Computed values

C2H11N2O4P in P21/c by r2SCAN+rVV10 -> electron density-of-states effective mass 1.8 m_0, effective density of states in the conduction band at 300 K 5.9e+19 cm^-3, energy difference between the first and second conduction bands 0.23 eV, mh* 48 m_0, mdh* 19 m_0, valence band effective density of states Nv at 300 K 2.1e+21 cm^-3
Br6 Li1 Ru1 Tl1 in P312 by r2SCAN+rVV10 -> electron density-of-states effective mass 13 m_0, effective density of states in the conduction band at 300 K 1.2e+21 cm^-3, energy separation to the next conduction band of the same spin 0.00 eV, mh* 8.5 m_0, mdh* 7.2 m_0, valence band effective density of states Nv at 300 K 4.8e+20 cm^-3
O11 Sb2 Sr6 in P1 by r2SCAN -> electron density-of-states effective mass 0.48 m_0, effective density of states in the conduction band at 300 K 8.4e+18 cm^-3, energy difference between the first and second conduction bands 0.16 eV, mh* 4.8 m_0, mdh* 6.3 m_0, valence band effective density of states Nv at 300 K 3.9e+20 cm^-3
Au1 Na1 Te3 U1 in Cmcm by r2SCAN+rVV10 -> electron density-of-states effective mass 2.2 m_0, effective density of states in the conduction band at 300 K 8e+19 cm^-3, energy separation to the next conduction band of the same spin 0.12 eV, mh* 2.4 m_0, mdh* 5.4 m_0, valence band effective density of states Nv at 300 K 3.1e+20 cm^-3
Ba1 Mn8 O16 in P2/c by r2SCAN+U -> electron density-of-states effective mass 7.5 m_0, effective density of states in the conduction band at 300 K 5.2e+20 cm^-3, energy separation to the next conduction band of the same spin 0.00 eV, mh* 15 m_0, mdh* 10 m_0, valence band effective density of states Nv at 300 K 8.5e+20 cm^-3
C5H5F5O2Zn in P-1 by r2SCAN+rVV10 -> electron density-of-states effective mass 16 m_0, effective density of states in the conduction band at 300 K 1.6e+21 cm^-3, energy difference between the first and second conduction bands 0.01 eV, mh* 10 m_0, mdh* 11 m_0, valence band effective density of states Nv at 300 K 9.7e+20 cm^-3
Tl5BrF4 in C2/m by r2SCAN+rVV10 -> electron density-of-states effective mass 0.55 m_0, effective density of states in the conduction band at 300 K 1e+19 cm^-3, energy difference between the first and second conduction bands 1.40 eV, mh* 0.87 m_0, mdh* 0.94 m_0, valence band effective density of states Nv at 300 K 2.3e+19 cm^-3
La1 Tb2 Te6 Tl3 in C2/m by r2SCAN+rVV10 -> electron density-of-states effective mass 2.3 m_0, effective density of states in the conduction band at 300 K 8.6e+19 cm^-3, energy difference between the first and second conduction bands 0.03 eV, mh* 0.25 m_0, mdh* 0.24 m_0, valence band effective density of states Nv at 300 K 3e+18 cm^-3
Ag2 F6 Mn1 in P4₂/mnm by r2SCAN+U -> electron density-of-states effective mass 3.0 m_0, effective density of states in the conduction band at 300 K 1.3e+20 cm^-3, energy separation to the next conduction band of the same spin 0.00 eV, spin splitting between the conduction band edges 1.28 eV, mh* 10 m_0, mdh* 19 m_0
Li1 Na1 Te1 in Pnma by r2SCAN+rVV10 -> electron density-of-states effective mass 0.24 m_0, effective density of states in the conduction band at 300 K 2.9e+18 cm^-3, energy difference between the first and second conduction bands 0.59 eV, mh* 0.85 m_0, mdh* 1.3 m_0, valence band effective density of states Nv at 300 K 3.7e+19 cm^-3
Al1 Na1 O4 Si1 in Pca2₁ by r2SCAN -> electron density-of-states effective mass 0.50 m_0, effective density of states in the conduction band at 300 K 8.7e+18 cm^-3, energy difference between the first and second conduction bands 0.70 eV, mh* 6.3 m_0, mdh* 5.8 m_0, valence band effective density of states Nv at 300 K 3.5e+20 cm^-3
C₂₄H₂₂Mn₃N₂₈ in C2 by r2SCAN+rVV10 -> electron density-of-states effective mass 6.2 m_0, effective density of states in the conduction band at 300 K 3.8e+20 cm^-3, energy separation to the next conduction band of the same spin 0.14 eV, spin splitting between the conduction band edges 0.04 eV, mh* 32 m_0, mdh* 6.9 m_0
Ag1 Cl4 Cu1 K2 in Imma by r2SCAN+rVV10 -> electron density-of-states effective mass 0.47 m_0, effective density of states in the conduction band at 300 K 8.1e+18 cm^-3, energy difference between the first and second conduction bands 1.64 eV, mh* 27 m_0, mdh* 20 m_0, valence band effective density of states Nv at 300 K 2.3e+21 cm^-3
Ba2 Fe2 Li1 N3 in C2/c by r2SCAN -> electron density-of-states effective mass 6.4 m_0, effective density of states in the conduction band at 300 K 4.1e+20 cm^-3, energy separation to the next conduction band of the same spin 0.04 eV, mh* 0.95 m_0, mdh* 2.1 m_0, valence band effective density of states Nv at 300 K 7.4e+19 cm^-3
C22H20Br2N4O6S2 in P-1 by r2SCAN+rVV10 -> electron density-of-states effective mass 9.1 m_0, effective density of states in the conduction band at 300 K 6.9e+20 cm^-3, energy difference between the first and second conduction bands 0.69 eV, mh* 6.3 m_0, mdh* 11 m_0, valence band effective density of states Nv at 300 K 8.6e+20 cm^-3
Ca1 F8 Sr1 Zn2 in I4̄ by r2SCAN -> electron density-of-states effective mass 0.57 m_0, effective density of states in the conduction band at 300 K 1.1e+19 cm^-3, energy difference between the first and second conduction bands 3.26 eV, mh* 10 m_0, mdh* 7.8 m_0, valence band effective density of states Nv at 300 K 5.5e+20 cm^-3
K2 P2 S6 in Immm by r2SCAN+rVV10 -> electron density-of-states effective mass 1.7 m_0, effective density of states in the conduction band at 300 K 5.6e+19 cm^-3, energy difference between the first and second conduction bands 0.72 eV, mh* 1.0 m_0, mdh* 3.2 m_0, valence band effective density of states Nv at 300 K 1.4e+20 cm^-3
double perovskite Ba₂YOsO₆ by r2SCAN -> electron density-of-states effective mass 1.5 m_0, effective density of states in the conduction band at 300 K 4.7e+19 cm^-3, energy separation to the next conduction band of the same spin 0.61 eV, mh* 2.1 m_0, mdh* 3.2 m_0, valence band effective density of states Nv at 300 K 1.4e+20 cm^-3
Na1 Np1 S4 Tl2 in P2/m by r2SCAN+rVV10 -> electron density-of-states effective mass 0.97 m_0, effective density of states in the conduction band at 300 K 2.4e+19 cm^-3, energy separation to the next conduction band of the same spin 0.27 eV, spin splitting between the conduction band edges 1.03 eV, mh* 0.76 m_0, mdh* 0.67 m_0
Hf1 Ho3 Rb3 S8 in R3̄m by r2SCAN+rVV10 -> electron density-of-states effective mass 0.64 m_0, effective density of states in the conduction band at 300 K 1.3e+19 cm^-3, energy difference between the first and second conduction bands 0.24 eV, mh* 0.85 m_0, mdh* 2.0 m_0, valence band effective density of states Nv at 300 K 7.2e+19 cm^-3
Ag2 Al1 F8 Na1 in C2/m by r2SCAN -> electron density-of-states effective mass 16 m_0, effective density of states in the conduction band at 300 K 1.6e+21 cm^-3, energy separation to the next conduction band of the same spin 0.01 eV, mh* 7.3 m_0, mdh* 11 m_0, valence band effective density of states Nv at 300 K 9.5e+20 cm^-3
K2 O17 Ti8 in C2/m by r2SCAN -> electron density-of-states effective mass 15 m_0, effective density of states in the conduction band at 300 K 1.4e+21 cm^-3, energy difference between the first and second conduction bands 0.02 eV, mh* 6.8 m_0, mdh* 7.6 m_0, valence band effective density of states Nv at 300 K 5.2e+20 cm^-3
C10H11Cl2N3Pd in P-1 by r2SCAN+rVV10 -> electron density-of-states effective mass 8.6 m_0, effective density of states in the conduction band at 300 K 6.3e+20 cm^-3, energy difference between the first and second conduction bands 0.00 eV, mh* 7.0 m_0, mdh* 7.0 m_0, valence band effective density of states Nv at 300 K 4.7e+20 cm^-3
RbGdHgSe3 in Cmcm by r2SCAN+rVV10 -> electron density-of-states effective mass 0.27 m_0, effective density of states in the conduction band at 300 K 3.5e+18 cm^-3, energy separation to the next conduction band of the same spin 0.57 eV, mh* 0.78 m_0, mdh* 1.1 m_0, valence band effective density of states Nv at 300 K 2.9e+19 cm^-3
MgAlIO6 in P-31c by r2SCAN -> electron density-of-states effective mass 0.59 m_0, effective density of states in the conduction band at 300 K 1.1e+19 cm^-3, energy difference between the first and second conduction bands 0.52 eV, mh* 7.4 m_0, mdh* 23 m_0, valence band effective density of states Nv at 300 K 2.7e+21 cm^-3
Ba1 Ge1 O6 Te1 in P312 by r2SCAN -> electron density-of-states effective mass 0.51 m_0, effective density of states in the conduction band at 300 K 9.1e+18 cm^-3, energy difference between the first and second conduction bands 2.61 eV, mh* 4.3 m_0, mdh* 14 m_0, valence band effective density of states Nv at 300 K 1.4e+21 cm^-3
Ag1 Cl6 Na1 Sn2 in R3 by r2SCAN+rVV10 -> electron density-of-states effective mass 5.9 m_0, effective density of states in the conduction band at 300 K 3.6e+20 cm^-3, energy difference between the first and second conduction bands 0.17 eV, mh* 3.5 m_0, mdh* 3.9 m_0, valence band effective density of states Nv at 300 K 1.9e+20 cm^-3
SrVAsO6 in P-31c by r2SCAN -> electron density-of-states effective mass 2.6 m_0, effective density of states in the conduction band at 300 K 1e+20 cm^-3, energy difference between the first and second conduction bands 0.00 eV, mh* 5.1 m_0, mdh* 12 m_0, valence band effective density of states Nv at 300 K 9.8e+20 cm^-3
F3 Fr2 Tl1 in Cmcm by r2SCAN -> electron density-of-states effective mass 0.64 m_0, effective density of states in the conduction band at 300 K 1.3e+19 cm^-3, energy difference between the first and second conduction bands 1.05 eV, mh* 0.85 m_0, mdh* 1.0 m_0, valence band effective density of states Nv at 300 K 2.7e+19 cm^-3
Hg1 Mg1 P4 Si2 in I4̄ by r2SCAN -> electron density-of-states effective mass 0.50 m_0, effective density of states in the conduction band at 300 K 8.9e+18 cm^-3, energy difference between the first and second conduction bands 0.11 eV, mh* 0.81 m_0, mdh* 1.8 m_0, valence band effective density of states Nv at 300 K 5.9e+19 cm^-3
LiTl3Cr2Cl9 in P-3m1 by r2SCAN+U -> electron density-of-states effective mass 0.74 m_0, effective density of states in the conduction band at 300 K 1.6e+19 cm^-3, energy separation to the next conduction band of the same spin 0.15 eV, spin splitting between the conduction band edges 2.20 eV, mh* 2.8 m_0, mdh* 3.5 m_0
Mg1 Se1 in P6₃/m by r2SCAN+rVV10 -> electron density-of-states effective mass 0.28 m_0, effective density of states in the conduction band at 300 K 3.7e+18 cm^-3, energy difference between the first and second conduction bands 0.91 eV, mh* 3.7 m_0, mdh* 9.2 m_0, valence band effective density of states Nv at 300 K 7e+20 cm^-3